* Ni₂Pd₃PtSi₃ (No. 38), under biaxial strain of -0.75% in the (001) plane: vdW-DF2 theoretical band gap 0.00 eV
* Hf₃Si (No. 63): DFT-HSE06 density of states within about 0.2 eV of the Fermi level 0.338 states/eV per atom
* RhSn4 (P3121), at 1.5 GPa: DFT-r2SCAN density of states within about 0.4 eV of the Fermi level 0.281 states/eV per atom
* ZrHf₂O (No. 9): DFT-PBEsol volume 17.0 Å³/atom